Computed values

SiTe2 (I-42d) / HSE (remark: doubtful: it includes the strain energy of another functional's geometry) / ΔH_f -0.10 eV per atom
Al3Cu2Pt (Cmmm) / MACE-MPA-0 (machine-learned potential) / ΔH_f -0.46 eV per atom
Au2Ca4AsP (P2/m) / HSE / ΔH_f -0.94 eV per atom
Sn3S2Te (P-3m1) / GGA-PBEsol / ΔH_f -0.39 eV per atom
Pt2SSe (P-4m2) / PET-OMAD-S (machine-learned potential) / ΔH_f -0.36 eV per atom
LiInO2 (P3m1) / RPA@r2SCAN (remark: doubtful: it includes the strain energy of another functional's geometry) / ΔH_f -1.97 eV per atom
Zn4CdSeTe4 (R3m) / HSE / ΔH_f -0.63 eV per atom
Sn4SiGe5 (R3m) / BEEF-vdW / ΔH_f 0.09 eV per atom
Ru3W5 (Cmmm) / r²SCAN / ΔH_f 0.10 eV per atom
Sc4As3Se (Pm-3m) / HSE / ΔH_f -1.69 eV per atom
IrCrSe (Cmcm) / HSE06+D3(BJ) / ΔH_f 0.02 eV per atom
CdPb3Se2Te2 (R3m) / mBEEF (remark: doubtful: it includes the strain energy of another functional's geometry) / ΔH_f -0.43 eV per atom
Pb3Hg3Se5Te (P3m1) / AM05 / ΔH_f -0.25 eV per atom
ScLa4 (R-3m) / WC (remark: doubtful: it includes the strain energy of another functional's geometry) / ΔH_f 0.06 eV per atom
PbSn5C4Ge2 (P1) / PET-MAD-S 1.6 (machine-learned potential) / ΔH_f 0.72 eV per atom
CaIr2SiPb (I4mm) / vdW-DF-cx / ΔH_f -0.46 eV per atom
Cd5S4Se (R3m) / PBEsol+D3 / ΔH_f -0.67 eV per atom
BeK2O2 (I4/mmm) / BEEF-vdW / ΔH_f -1.86 eV per atom
La2Mg (Cmcm) / r²SCAN / ΔH_f -0.08 eV per atom
HgMgTeSe (Cm) / optB86b-vdW (remark: doubtful: it includes the strain energy of another functional's geometry) / ΔH_f -0.59 eV per atom
MoSn3S7Se (P3m1) / LDA (remark: doubtful: it includes the strain energy of another functional's geometry) / ΔH_f -0.48 eV per atom
Ti3Si (Pm-3m) / AM05 / ΔH_f -0.49 eV per atom
V4WFe (Cmmm) / RPA@r2SCAN / ΔH_f -0.11 eV per atom
CuRu2Sc3 (Cmmm) / rev-vdW-DF2 (remark: doubtful: it includes the strain energy of another functional's geometry) / ΔH_f -0.51 eV per atom